{"formula": "monoclinic Os₃WP₆Sb₂", "sg": "Cm", "xc": "r²SCAN", "Os-site bond length averaged over the 7 nearest neighbours [angstrom]": 2.557}